Computed values

r2SCAN meta-GGA run on strontium copper phosphide (SrCuP) in P6_3/mmc finished: volume per atom = 21 Å³ per atom
PET-OMat-S+D3(BJ) (machine-learned potential) run on InGa3TeSe3 in P3m1, +2% (0001) biaxial strain finished: volume per atom = 28 Å³ per atom
vdW-DF-cx run on copper tin hafnium oxide (Cu2SnHfO4) in Cm finished: theoretical band gap = 0.0 eV
GGA-PBEsol run on Hg2Mn4Se5Te in P3m1 finished: magnetization M = 1.7 μB/atom
r2SCAN meta-GGA run on lead hafnium titanium oxide (Pb2HfTiO6) in P4/mmm finished: harmonic average of the effective mass of holes over crystal directions = 0.466 m0
PET-OMAD-S (machine-learned potential) run on CdPt2 intermetallic in Fd-3m finished: incompressibility = 183 GPa
GGA-PBEsol run on lithium boride (LiB) in P6_3/mmc, [0001], [1-100] shear strain component = +2.25% finished: mean nearest-neighbour distance = 1.934 angstrom, d_min(Li–first shell) = 2.314 angstrom, longest center-to-vertex distance in the Li coordination polyhedron = 2.314 angstrom
GGA-PBEsol run on GeSi2O6 in C222, +1% biaxial strain in the (100) plane finished: energy difference ΔE with respect to the unstrained lattice = 1.363 meV per atom, average of the two in-plane principal stresses (tension taken as positive) = 1.604 GPa